First-principles data

When an O atom (neighbours Zn at 1.93 Å (which has 4 O), Zn at 1.98 Å (4 O), Zn at 2.00 Å (4 O), In at 2.11 Å (5 O); 2.29 Å from the defect) at an O vacancy (charge +2; the missing O was bonded to 1 Ga and 3 Zn; nearest metals Ga at 1.8 Å, Zn at 2.0 Å, Zn at 2.2 Å, Zn at 2.7 Å and In at 3.6 Å) in amorphous InGaZnO_x (In/Ga/Zn molar ratio 2/1/2) is calculated with HSE06 ΔSCF on r²SCAN geometries (remark: not checked against measurements; a learned potential made the glass; without the cell's charged background, about 0.2 eV higher per unit of positive charge), the EB(O 1s) − ⟨EB(O 1s, defect-free film)⟩ is 0.36 eV.
When the ferroelectric orthorhombic phase of ZrO₂ with 6.25% Si on cation sites, the dopants filling neighbouring cation layers perpendicular to [010] one after another (stress-free, Zr30Si2O64 cell, lowest unconstrained path found for polarization reversal in 32 formula units) is calculated with HSE06 on r²SCAN+rVV10 geometries (remark: not checked against measurements), the switching barrier Eb is 53.8 meV per formula unit.
When gaseous SbCl2(NHMe)⁺ (doublet, cation of: dichloro(methylamido)antimony) is calculated with ωB97X-D3(BJ) (remark: the ion is at best metastable), the Hirshfeld charge on Sb is 0.68 e, the charge on each chlorine atom by Hirshfeld partitioning is -0.06 e, the Hirshfeld charge on the methylamido ligand is 0.44 e, the Hirshfeld spin population ρ_spin(Sb) is 0.01, the Hirshfeld spin density on each chlorine atom is 0.01 and the Hirshfeld spin population on the methylamido ligand is 0.96.
When a substitutional manganese impurity in cubic W (No. 229) is calculated with RPBE + defect scattering theory (remark: spin-orbit coupling would change it; it's magnetic in only some functionals), the Δρ0/c in the dilute limit is 4.02 μΩ cm per at.%.